ZrGeTe4 (Cmc21), at 300 K / r2SCAN+rVV10 / median speed (heat carriers along the best direction) 1.4 km/s / median lifetime (heat carriers along the best direction) 27 ps
MnHfSe4 (#10), at 300 K / r2SCAN+rVV10 / median speed (heat carriers along the best direction) 1.8 km/s / median lifetime (heat carriers along the best direction) 17 ps
Nb21S8 (#87), at 300 K / DFT (r2SCAN) / median speed (heat carriers along the best direction) 2.2 km/s / median lifetime (heat carriers along the best direction) 11 ps
MoBr3 (P63/mcm), at 600 K / r2SCAN+U+rVV10 / median speed (heat carriers along the best direction) 2.6 km/s / median lifetime (heat carriers along the best direction) 3.6 ps